PET-OMat-S (machine-learned potential) gives Zn5HgS4Se2 (P3m1, trigonal) a lowest zone-center optical phonon frequency (negative if imaginary) of 26.36 cm⁻¹, an average κL at 300 K of 2.728 W m-1 K-1, a lattice contribution to the thermal conductivity normal to the c axis at 300 K of 3.362 W m-1 K-1, a lattice thermal conductivity κL along c at 300 K of 1.459 W m-1 K-1 and an average lattice thermal conductivity of the isotopically pure crystal at 300 K of 2.807 W m-1 K-1.
PET-OMat-S (machine-learned potential) gives Cu6BSn2 (Fm-3m, cubic) a lowest zone-center optical phonon frequency (negative if imaginary) of 42.78 cm⁻¹.
DFT-r2SCAN gives Ba2P (I4/mmm, tetragonal) a lowest zone-center optical phonon frequency (negative if imaginary) of -28.05 cm⁻¹.
DFT-PBEsol gives CaH4O2BrCl (Cm, monoclinic) a lowest zone-center optical phonon frequency (negative if imaginary) of 37.65 cm⁻¹, a mean electronic dielectric constant ε∞ of 2.442 and a n_avg (long-wavelength limit, mean over directions) of 1.563.
PET-MAD-S 1.6 (machine-learned potential) gives MoWNbSi6 (Fmm2, orthorhombic) a lowest zone-center optical phonon frequency (negative if imaginary) of 152.4 cm⁻¹.
DFT-r2SCAN predicts that SnPb3Se4 (P4/mmm, tetragonal) has a lowest zone-center optical phonon frequency (negative if imaginary) of -64.79 cm⁻¹.
r²SCAN+rVV10 gives Ge2As2Te5 (P-3m1, trigonal) (-2.4% biaxial strain in the (10-10) plane) a lowest zone-center optical phonon frequency (negative if imaginary) of -83.35 cm⁻¹.
DFT-PBEsol gives Ta2Ba3O8 (R-3m, rhombohedral) a lowest zone-center optical phonon frequency (negative if imaginary) of -61.27 cm⁻¹, a mean electronic dielectric constant ε∞ of 3.776, a n_avg (long-wavelength limit, mean over directions) of 1.943 and a double refraction (ne − no) of 0.035.
r²SCAN+D3(BJ) predicts that GePTe3 (R-3) (remark: doubtful: it relaxed to a cell whose proportions differ from the given one's by over 8%) has a lowest zone-center optical phonon frequency (negative if imaginary) of 31.69 cm⁻¹.
DFT-PBEsol gives AlPO3Se (P1, triclinic) a lowest zone-center optical phonon frequency (negative if imaginary) of 67.66 cm⁻¹, a mean electronic dielectric constant ε∞ of 3.046 and a n_avg (long-wavelength limit, mean over directions) of 1.745.
DFT-PBEsol predicts that ordered Ni4Sn0.5Ge0.5 (C2/m, monoclinic) has a lowest zone-center optical phonon frequency (negative if imaginary) of 87.40 cm⁻¹.
DFT-r2SCAN predicts that Ti2HfMg3N6 (C2/m, monoclinic) has a lowest zone-center optical phonon frequency (negative if imaginary) of 30.31 cm⁻¹.
DFT-PBEsol gives AuKNaAs (Ama2, orthorhombic) a lowest zone-center optical phonon frequency (negative if imaginary) of 47.63 cm⁻¹.
r²SCAN+D3(BJ) predicts that Al2GaScO6 (R3m, rhombohedral) has a lowest zone-center optical phonon frequency (negative if imaginary) of 118.5 cm⁻¹, a mean electronic dielectric constant ε∞ of 3.614, a n_avg (long-wavelength limit, mean over directions) of 1.901 and a double refraction (ne − no) of -0.062.
PET-OMat-S (machine-learned potential) predicts that gamma-iron disilicide (+2.4% biaxial strain in the (001) plane) has a lowest zone-center optical phonon frequency (negative if imaginary) of 284.0 cm⁻¹.
DFT-r2SCAN gives GaNi2Ag (P4/mmm, tetragonal) a lowest zone-center optical phonon frequency (negative if imaginary) of 113.1 cm⁻¹.
DFT-PBEsol predicts that CoTiSi (P-62m, hexagonal) (+2.4% uniaxial strain along [11-20], other dimensions held) has a lowest zone-center optical phonon frequency (negative if imaginary) of 92.02 cm⁻¹.
DFT-r2SCAN predicts that GaZr4Si (I422, tetragonal) has a lowest zone-center optical phonon frequency (negative if imaginary) of 117.8 cm⁻¹.
PET-OMat-S (machine-learned potential) predicts that WTaSiC3 (P3m1, trigonal) has a lowest zone-center optical phonon frequency (negative if imaginary) of 56.32 cm⁻¹.
MACE-MPA-0 (machine-learned potential) gives BiMgO3 (R-3, rhombohedral) (-1% biaxial strain in the (10-10) plane) a lowest zone-center optical phonon frequency (negative if imaginary) of 89.93 cm⁻¹.
DFT-PBEsol predicts that Ag2CaBaAs2 (P-3m1, trigonal) (+2% biaxial strain in the (11-20) plane, other dimensions held) has a lowest zone-center optical phonon frequency (negative if imaginary) of 34.48 cm⁻¹.
DFT-r2SCAN predicts that LiCaRuGa3 (R3m) has a lowest zone-center optical phonon frequency (negative if imaginary) of 114.5 cm⁻¹.
DFT-r2SCAN predicts that Mg2Cd3S4Te (R3m, rhombohedral) has a lowest zone-center optical phonon frequency (negative if imaginary) of 28.13 cm⁻¹.
PET-MAD-S 1.6+D3(BJ) (machine-learned potential) gives Ag2SnGeBr6 (R3) a lowest zone-center optical phonon frequency (negative if imaginary) of 21.23 cm⁻¹.